Computed values

According to r2SCAN+rVV10, one NH3 molecule in reduced-density amorphous SiO2 (single-cell bottleneck in a ring containing 9 silicon and 9 oxygen atoms, center-to-nearest-atom distance 2.26 Å in the pristine glass, closest approach 2.16 Å between H and O) (remark: not checked against measurements; the glass is a bond-switching model; a lower path may be missing) has a percolation barrier for permeation through the glass, measured from the free gas of 0.18 eV, a diffusion activation energy E_D (maximum along the most favourable pathway through the glass, measured from the most stable site) of 0.95 eV and a zero-point energy (ZPE) correction to the energy barrier for permeation of 0.10 eV.